First-principles data

| formula | symmetry | case | functional | remark | isotropic ²⁷Al hyperfine coupling a [MHz] | axial ²⁷Al hyperfine coupling b (A∥ = a + 2b) [MHz] |
|---|---|---|---|---|---|---|
| alpha-Al2O3 | R-3c | C on Al's site next to N on O's site, charge -1, spin 1/2, about C1 symmetry, nucleus: Al with 5 O at 1.76 to 2.08 Å and 1 N at 1.99 Å, 2.96 Å from the atom with the most spin | HSE | this charge is never the stable one; the isotropic part lacks core polarization | 66.9 | 3.83 |